## rutile TiO2 with 2 Sc for Ti and 1 O vacancy in 8 formula units, lowest arrangement found, (101) film clamped to the lattice of IrO2, space group P1, the ideal rutile cell's axes
LDA results
remark: the same calculation in r2SCAN+rVV10 missed its lab check; the film keeps a shear from its dopants' order; r2SCAN+rVV10 missed a lab check of how strain shifts anatase's soft mode; undoped rutile TiO2 comes out much too soft
c-axis soft-mode contribution normalized to the c-axis ionic dielectric constant: 0.13

## perovskite-phase BaTiO₃ with 2 yttrium substituted for titanium and 1 oxygen vacancy for every 8 formula units, most stable configuration found, fully relaxed, P1 symmetry, pseudocubic a ≤ b ≤ c
r2SCAN+rVV10 results
remark: this method missed its lab check
c-axis soft-mode contribution normalized to the c-axis ionic dielectric constant: 0.11